First-principles data

| Crystal | Space group | System | Method | Remark | Ballistic conductance per width [G₀/nm] | Ballistic conductance per cross-sectional area [×10¹⁵ S/m²] | Ratio to the bulk's ballistic conductance per area | Ratio to the bulk's conductivity (at the same constant relaxation time) | Ratio to the clean film's ballistic conductance (along the same crystal direction) |
|---|---|---|---|---|---|---|---|---|---|
| molybdenum disilicide | No. 139 | unsupported (101) film with a thickness of 0.59 nm, made, atomic layers: 6, termination: Si on Mo (both surfaces), as-cut outer layer spacing: 0.99 Å, adsorbate: F (ordered, top surface), coverage: 7.4 atoms/nm², temperature: 300 K, current direction: [010] | RPBE on rescaled r²SCAN geometries | not checked against measurements | 2.95 | 0.383 | 3.43 | 2.42 | 0.597 |